Calculations on the (11-20) surface of La2Zr3Zn2 (R3m) (10.2 Å film) with vdW-DF-cx yield a work function φ of 2.41 eV.